Al₂LaGe₂ (P-3m1) by r2SCAN => formation energy -0.55 eV atom⁻¹
CaHf4As5 (I4/m) by r2SCAN => formation energy -1.17 eV atom⁻¹